First-principles data

* SnSiO4 (Cmmm), In_Sn, on 1 of 4 sublattice sites: LAK (remark: doubtful: it includes the strain energy of another functional's geometry) ΔE_sub 2.2 eV